compound & symmetry & case & method & remark & result & measured \\
\hline
tetragonal Sb2GaP2As & I4mm & - & MACE-MPA-0 (machine-learned potential) & - & softest optical mode frequency at q = 0 (negative if unstable) -37.13 1/cm & - \\
monoclinic Zn4Ni2ScY5 & C2/m & - & PET-OMAD-S (machine-learned potential) & - & V/N 20.1 A^3/atom & - \\
hexagonal Ga2Ni4YLa & P-6m2 & - & GGA-PBEsol & - & V/N 16.7 A^3/atom & - \\
orthorhombic PtCo2 & Cmcm & up-down-up-down spin configuration & GGA-PBEsol & - & net spin moment 0.00 μ_B/atom & - \\
trigonal Pt3NiO8 & P-3m1 & under biaxial strain of +2.25% in the (0001) plane & HSE & - & computed direct band gap 2.007 eV & - \\
tetragonal Cu4Ti3 & I4/mmm & - & r²SCAN & - & net spin moment 0.06 μ_B/atom & - \\
tetragonal W7Al & P4/mmm & - & LDA (VWN) & - & computed band gap Eg 0.00 eV & - \\
monoclinic Ir2Pd3RuSi3 & Cm & - & HSE12s+SOC & doubtful: it includes the strain energy of another functional's geometry & total-energy difference E − E(ordered Amm2) 0.046 meV/atom & - \\
PtAg3 & I4/mmm & - & GGA-PBEsol & - & K0 153 GPa & - \\
tetragonal BiNiAu5 & P4/mmm & - & GGA-PBEsol & - & E_form 0.09 eV/atom & - \\
tetragonal Pd3AuY2 & P4mm & - & SevenNet-0 (machine-learned potential) & - & K0 100 GPa & - \\
MnRu4Pb3 & I4/mmm & - & HSE & - & E_form 0.22 eV/atom & - \\
tetragonal Pt9FeTi2 & P4/mmm & - & HSE & not the ground state & V/N 14.8 A^3/atom & - \\
trigonal Bi2GaIn & P3m1 & - & GGA-PBEsol & - & V/N 34.8 A^3/atom & - \\
cubic Co2MnSi & Fm-3m & with the lattice vectors of MnRh2Si & LDA & - & density of states N(E) averaged over approximately EF ± 0.2 eV 0.379 states/eV per atom; average vF 4.377 10⁵ m/s; spin polarization ratio near the Fermi energy 92.01 %; largest atomic spin magnetic moment 2.985 μB & unstrained Co2MnSi (Heusler, Fm-3m): ordered moment = 3.57 μB (for Mn) \\
trigonal W3NbSe7Te & P3m1 & +3% strain applied along the [1-100] axis & HSE06+D3(BJ) & - & computed band gap Eg 0.00 eV & - \\
tetragonal Al5Pt2Ti & I4/mmm & +1.2% strain applied along the [100] axis & GGA-PBEsol & - & density of states N(E) averaged over approximately EF ± 0.2 eV 0.309 states/eV per atom; E_strained − E_unstrained 1.205 meV/atom; uniaxial stress (+ tensile, − compressive) 2.073 GPa & - \\
orthorhombic PbMgS2 & Pmc21 & - & LDA & - & computed direct band gap 2.188 eV & - \\
tetragonal HfCdF6 & P4/mmm & under biaxial strain of -1.5% in the (001) plane & GGA-PBEsol & - & E_strained − E_unstrained 7.173 meV/atom; average in-plane normal stress (+ tensile, − compressive) -3.824 GPa & - \\
MgZrRhIn & F-43m & - & r²SCAN & - & elastic constant C44 83.55 GPa; νH 0.324; polycrystalline longitudinal sound velocity 4.969 km s⁻¹; transverse elastic wave velocity in the polycrystal 2.536 km s⁻¹; Debye temperature derived from elastic moduli 323.1 K & - \\
cubic IrRuMoNb & F-43m & - & r²SCAN & - & net spin moment 0.37 μ_B/atom & - \\
SrHOF & P63mc & - & r²SCAN & - & computed direct band gap 5.450 eV & - \\
orthorhombic PdFe7 & Pmmm & - & GGA-PBEsol & - & K0 182 GPa & - \\
monoclinic KCN & Cc & at a pressure of 1.5 GPa & GGA-PBEsol & - & computed direct band gap 4.884 eV & - \\